HSE06 gives a (110)-oriented surface of Sr2Ru3O8 (C2/m, no. 12) (5.4 Å thick) (remark: doubtful: it includes the strain energy of another functional's geometry) a surface energy of 0.9 J/m².
PBEsol predicts that the (100) surface of Ag4Cu3 (C2/m) (9.4 Å film) has a surface energy of 1.3 J/m².
PBEsol gives a (10-10)-oriented surface of Zr2VFe3 (P63/mmc, no. 194) (13.0 Å thick) (remark: doubtful) a surface energy of 2.5 J/m².
HSE06 gives the (10-10) surface of Ti3Cu4Si2 (P-62m) (10.5 Å film) (remark: doubtful: it includes the strain energy of another functional's geometry) a surface energy of 2.4 J/m².
vdW-DF2 gives a (010)-oriented surface of NiCu2Sn4 (C2/m, no. 12) (8.2 Å thick) (remark: doubtful: it includes the strain energy of another functional's geometry) a surface energy of 0.4 J/m².
r²SCAN+rVV10 predicts that a (0001)-oriented surface of Co3Ga4 (R-3m, no. 166) (19.2 Å thick) has a surface energy of 1.8 J/m².
r²SCAN predicts that a (10-10)-oriented surface of Pd6SiSb2 (P-62m, no. 189) (12.1 Å thick) has a surface energy of 0.8 J/m².
MS2 predicts that a (100)-oriented surface of InGa2As2Sb (Imm2, no. 44) (8.4 Å thick) (remark: doubtful: it includes the strain energy of another functional's geometry) has a surface energy of 0.5 J/m².
BLYP gives the (11-20) surface of MgPb3SnS5 (R3m) (8.1 Å film) (remark: doubtful: it includes the strain energy of another functional's geometry) a surface energy of 0.1 J/m².
PBEsol+D3 predicts that a (010)-oriented surface of LaPbO2Cl (P21/m, no. 11) (8.2 Å thick) has a surface energy of 0.8 J/m².
LDA gives the (11-20) surface of hcp Au (P63/mmc) (8.6 Å film) (remark: doubtful: it includes the strain energy of another functional's geometry) a surface energy of 1.6 J/m². As measured, Au (Fm-3m) has a mean surface energy of 1.41 J/m² (at melting point, in vacuum, zero creep).
HSE06 gives a (001)-oriented surface of Ag4SiO4 (P42/n, no. 86) (7.0 Å thick) a surface energy of 0.7 J/m².
LDA gives the (11-20) surface of CaO (P63/mmc) (9.9 Å film) (remark: doubtful: it includes the strain energy of another functional's geometry) a surface energy of 0.9 J/m². In experiments on CaO (Fm-3m), the mean surface energy is 1.31 J/m² (296 K, total surface energy, heat of solution).
r²SCAN predicts that the (100) surface of ScRu2P2 (I4/mmm) (6.0 Å film) has a surface energy of 2.1 J/m².
HSE12 predicts that the (110) surface of Pd2AgSn (Fm-3m) (6.8 Å film) (remark: doubtful: it includes the strain energy of another functional's geometry) has a surface energy of 1.0 J/m².
HSE06 gives a (111)-oriented surface of YbSn3 (Pm-3m, no. 221) (10.7 Å thick) (remark: doubtful: it includes the strain energy of another functional's geometry) a surface energy of 0.5 J/m².
SOGGA gives a (110)-oriented surface of Sr4ZnIn (P4/mmm, no. 123) (8.4 Å thick) (remark: doubtful: it includes the strain energy of another functional's geometry) a surface energy of 0.5 J/m².
PBEsol predicts that the (101) surface of IrCoGe4 (P4/mmm) (6.6 Å film) has a surface energy of 0.9 J/m².
r²SCAN+D3(BJ)-ATM predicts that a (010)-oriented surface of Ba3LaO4 (C2/m, no. 12) (5.7 Å thick) has a surface energy of 1.0 J/m².
LDA predicts that a (110)-oriented surface of chalcopyrite BeGeAs2 (7.6 Å thick) (remark: doubtful: it includes the strain energy of another functional's geometry) has a surface energy of 1.1 J/m².
HSE06 predicts that the (100) surface of Pt2Pd3Zn2 (C2/m) (4.4 Å film) (remark: doubtful: it includes the strain energy of another functional's geometry) has a surface energy of 1.6 J/m².
vdW-DF3-opt2 gives the (11-20) surface of CaGeO3 (R-3) (10.3 Å film) (remark: doubtful: it includes the strain energy of another functional's geometry) a surface energy of 0.9 J/m².
r²SCAN predicts that a (100)-oriented surface of CaCu9Cd2 (P4/mbm, no. 127) (12.4 Å thick) has a surface energy of 1.4 J/m².
HSE06 predicts that a (100)-oriented surface of Au4InSi (P-1, no. 2) (4.5 Å thick) (remark: doubtful: it includes the strain energy of another functional's geometry) has a surface energy of 0.7 J/m².
SOGGA predicts that a (110)-oriented surface of CrPd8 (I4/mmm, no. 139) (11.6 Å thick) (remark: not the ground state; doubtful: it includes the strain energy of another functional's geometry) has a surface energy of 1.9 J/m².
LDA gives the (110) surface of PbBiO2Cl (Cmcm) (5.1 Å film) a surface energy of 0.5 J/m².
HSE06 gives a (001)-oriented surface of Pd2Au4In3 (C2/c, no. 15) (7.6 Å thick) (remark: doubtful: it includes the strain energy of another functional's geometry) a surface energy of 0.8 J/m².
HSE06 predicts that a (10-10)-oriented surface of CsMgI3 (P63/mmc, no. 194) (7.0 Å thick) has a surface energy of 0.1 J/m².
PBEsol gives the (110) surface of MgNi2Sb (Fm-3m) (8.6 Å film) a surface energy of 0.9 J/m².
r²SCAN predicts that the (10-10) surface of CoSn (P63/mmc) (13.3 Å film) has a surface energy of 1.4 J/m².
PBEsol gives the (110) surface of NbVFe2 (P4/mmm) (7.9 Å film) (remark: doubtful) a surface energy of 2.9 J/m².
rev-vdW-DF2 gives a (010)-oriented surface of HfPt3Pd4 (Immm, no. 71) (9.9 Å thick) (remark: doubtful: it includes the strain energy of another functional's geometry) a surface energy of 2.2 J/m².